1. La2Co3Ga (R-3m): r2SCAN density 8.594 g/cm³, mean distance to the nearest neighbour 2.561 Å, lattice constant a 5.556 Å, lattice constant c 11.37 Å, mean distance from the La site to its 16 nearest neighbours 3.126 Å